Calculated properties

DD-PBE0 on HSE06 geometries predicts that the fluorine-nitrogen pair (F_O–N_O) in corundum (aluminum oxide) (charge +1, spin 1/2, about C1 symmetry, nucleus: Al with 5 O at 1.87 to 1.99 Å and 1 N at 1.93 Å, 1.93 Å from the atom with the most spin) (remark: the isotropic part lacks core polarization) has a ²⁷Al Fermi contact coupling A_iso of -15.0 MHz and a ²⁷Al dipolar hyperfine coupling b (A_∥ = a_iso + 2b) of 2.12 MHz. r²SCAN on HSE06 geometries predicts that a tantalum-for-aluminum substitution (Ta_Al) in wurtzite aluminum nitride (space group P6₃mc) (charge +1, spin 1/2, about Cs symmetry, nucleus: Al with 4 N at 1.86 to 1.90 Å, 3.2 Å from the atom with the most spin, mean of 2 alike) (remark: the isotropic part lacks core polarization) has a ²⁷Al Fermi contact coupling A_iso of 24.4 MHz and a ²⁷Al dipolar hyperfine coupling b (A_∥ = a_iso + 2b) of 1.78 MHz.